Calculated properties

1. Pb2CdS2F2 in P42/nmc, (112) surface: r²SCAN γ<sub>surf</sub> 0.34 J/m2
2. Ag3 S6 Sb2 Sc1(0001) in R3, rhombohedral: r2SCAN+rVV10 γ<sub>surf</sub> 0.47 J/m2